Simulation summary

r2SCAN on HSE06 geometries predicts that the Hf$_{Al}$–Zn$_{Al}$ complex in 2H-AlN (charge +1, spin 1/2, about Cs symmetry, nucleus: N with 3 Al at 1.90 Å and 1 Zn at 2.19 Å, with the most spin) (remark: in a test radical the isotropic part was over 25% off the all-electron value) has a ¹⁴N isotropic hyperfine coupling constant of 31.3 MHz and a ¹⁴N anisotropic hyperfine constant b (A∥ = a + 2b) of 25.7 MHz.